Simulation summary

Formula & System & Method & Result \\
\hline
Si & pair made of Ga at a substitutional site and Fe at an interstitial site, charge +1, spin 2, about Cs symmetry, nucleus: Si with 4 Si at 2.35 to 2.36 Å, 4.8 Å from the atom with the most spin, mean of 2 alike & PBEsol on HSE06 geometries & spin-up minus spin-down electron count in the atom's Voronoi cell 0.034 electrons \\
baddeleyite-type HfO2 & substitutional S on the O site, charge -1, spin 1/2, on the O site with 3 Hf at a mean 2.08 Å, about C1 symmetry, nucleus: Hf with 7 O at 2.05 to 2.26 Å, 5.58 Å from the atom with the most spin & HSE06 & spin-up minus spin-down electron count in the atom's Voronoi cell 0.006 electrons; atomic d spin population ρd (PAW sphere) 0.005 electrons \\